DFT (PBEsol) predicts that Cu1 Sc3 Si2 Zn3 (space group P-62m) has a bulk modulus K of 110 GPa.